First-principles data

- Pt3CuAl2 (P4/mmm), (110) surface, 6.0 Å film: r2SCAN+SOC work function Φ 4.9 eV